{"formula": "an isolated pair of neutral Ca and I atoms", "case": "lowest electronic state found, relative to the separate atoms", "xc": "scalar-relativistic ωB97M-V", "remark": "not checked against measurements", "interaction energy at a separation of 2 Å [eV]": 3.328, "interaction energy at a separation of 2.2 Å [eV]": -0.232, "interaction energy at a separation of 2.4 Å [eV]": -2.000}
{"formula": "amorphous oxide with a metal composition of In:Ga:Zn = 3:1:1", "case": "Ga atom (neighbours O at 1.88, 1.92, 1.96 and 1.97 Å; H at 1.86 Å; nearest metal In at 3.01 Å; 1.86 Å from the defect) at an O vacancy holding one H (charge +1; as H on metal; the missing O was bonded to 3 In and 1 Ga; nearest metals Ga at 2.0 Å, In at 2.3 Å, In at 2.4 Å, In at 2.5 Å and In at 2.9 Å)", "xc": "LAK on r2SCAN geometries", "remark": "such values missed their lab check; a learned potential made the glass; the sign means little, as η is near 1", "⁷¹Ga NMR quadrupolar coupling parameter C_Q [MHz]": -13.7, "electric field gradient asymmetry parameter": 0.94}